First-principles data

[HSE06 hybrid DFT] C9H9N3O4 [P-1]: calculated electronic band gap = 5.01 eV